DFT results

r2SCAN+rVV10 run on YPdSn (No. 62) finished: calculated band gap E_g = 0.00 eV
r2SCAN run on MnGa2F6 (No. 62) finished: calculated band gap E_g = 3.55 eV
HSEsol run on Mn3Ga2O8 (C2/m) finished: calculated band gap E_g = 2.51 eV
DD-RSH-CAM with spin-orbit coupling run on Cd3Zn8SnTe12 (No. 1) finished: calculated band gap E_g = 1.43 eV